r2SCAN+D3(BJ) run on WSSe (space group Cm) finished: density = 8.456 g/cm³, average nearest-neighbour interatomic distance = 2.443 Å, cell parameter a = 12.90 Å, b-axis length = 3.236 Å, cell length c = 5.590 Å, conventional-cell β = 96.92 °
r²SCAN run on GeSc2Se2Te2 (space group R-3m) finished: density = 4.548 g/cm³, average nearest-neighbour interatomic distance = 2.674 Å, cell parameter a = 3.861 Å, cell length c = 48.84 Å, mean distance d_avg of the 6 nearest atoms from the Sc site = 3.220 Å
GGA-PBEsol run on Mo-Ru-Fe compound MoRuFe₂ (space group P4/mmm) (remark: not the ground state) finished: density = 10.51 g/cm³, average nearest-neighbour interatomic distance = 2.581 Å, cell parameter a = 3.663 Å, cell length c = 3.637 Å, mean distance d_avg of the 12 nearest atoms from the Mo site = 2.584 Å
r²SCAN run on Ni-Cu-In-Bi compound Ni₂Cu₂In₅Bi (space group P3m1) finished: density = 8.873 g/cm³, average nearest-neighbour interatomic distance = 2.687 Å, cell parameter a = 4.462 Å, cell length c = 11.15 Å, mean distance d_avg of the 11 nearest atoms from the Cu site = 2.837 Å
r²SCAN run on CsPbI₃ (caesium lead triiodide) (space group Cmcm) finished: density = 5.092 g/cm³, average nearest-neighbour interatomic distance = 3.375 Å, cell parameter a = 4.783 Å, b-axis length = 15.84 Å, cell length c = 12.41 Å, smallest separation between any lead atom and another atom = 3.225 Å
GGA-PBEsol run on C3H9Br2ISe (space group C2/c) finished: density = 2.697 g/cm³, average nearest-neighbour interatomic distance = 1.451 Å, cell parameter a = 15.04 Å, b-axis length = 9.970 Å, cell length c = 14.93 Å, conventional-cell β = 115.3 °
GGA-PBEsol run on Ge₃ZnS₃Se (space group R3m) finished: density = 5.051 g/cm³, average nearest-neighbour interatomic distance = 2.632 Å, cell parameter a = 3.779 Å, cell length c = 36.56 Å, mean distance d_avg of the 6 nearest atoms from the Ge site = 2.695 Å
r²SCAN run on ZrScP4 (space group P6/mmm) finished: density = 4.358 g/cm³, average nearest-neighbour interatomic distance = 2.536 Å, cell parameter a = 4.064 Å, cell length c = 6.928 Å, mean distance d_avg of the 3 nearest atoms from the P site = 2.346 Å
r²SCAN run on NiCu4Ag2In2 (space group C2/m) finished: density = 9.515 g/cm³, average nearest-neighbour interatomic distance = 2.574 Å, cell parameter a = 9.554 Å, b-axis length = 3.233 Å, cell length c = 9.070 Å, conventional-cell β = 109.1 °
r²SCAN run on V-Ni compound V₄Ni₃ (space group P6/mmm) finished: density = 7.566 g/cm³, average nearest-neighbour interatomic distance = 2.341 Å, cell parameter a = 4.635 Å, cell length c = 4.480 Å, average V-site bond length (first coordination sphere) = 2.700 Å
r²SCAN run on calcium magnesium iridium oxide Ca₅MgIr₂O₁₂ (space group P1) finished: density = 4.960 g/cm³, average nearest-neighbour interatomic distance = 2.037 Å, cell parameter a = 6.439 Å, b-axis length = 6.450 Å, cell length c = 6.468 Å, mean distance d_avg of the 6 nearest atoms from the Mg site = 2.182 Å
r²SCAN run on lead zinc telluride PbZnTe₂ (space group P4/mmm) finished: density = 7.877 g/cm³, average nearest-neighbour interatomic distance = 3.084 Å, cell parameter a = 4.062 Å, mean distance d_avg of the 10 nearest atoms from the Zn site = 3.215 Å
r²SCAN run on Rh-Ni-Cu-Al compound Rh₂NiCuAl₆ (space group Amm2) finished: density = 6.077 g/cm³, average nearest-neighbour interatomic distance = 2.533 Å, cell parameter a = 4.361 Å, b-axis length = 4.362 Å, cell length c = 14.08 Å, mean distance d_avg of the 14 nearest atoms from the Rh site = 2.762 Å
GGA-PBEsol run on aluminum scandium indium nitride AlSc₂InN₄ (space group P2/m) finished: density = 5.489 g/cm³, average nearest-neighbour interatomic distance = 2.178 Å, cell parameter a = 5.351 Å, b-axis length = 3.158 Å, cell length c = 5.469 Å, conventional-cell β = 109.6 °
r²SCAN run on Al7GaP2As6 (space group Pmm2) finished: density = 3.596 g/cm³, average nearest-neighbour interatomic distance = 2.416 Å, cell parameter a = 3.976 Å, b-axis length = 7.954 Å, cell length c = 11.24 Å, mean distance d_avg of the 4 nearest atoms from the Al site = 2.433 Å
GGA-PBEsol run on rubidium barium cadmium selenide Rb₂BaCd₂Se₄ (space group C2/m) finished: density = 4.789 g/cm³, average nearest-neighbour interatomic distance = 2.889 Å, cell parameter a = 17.02 Å, b-axis length = 4.427 Å, cell length c = 8.377 Å, conventional-cell β = 111.2 °